WC predicts that Cs2TaOI4Br (I4mm, #107) has a mean atomic volume of 36.8 Å3/atom.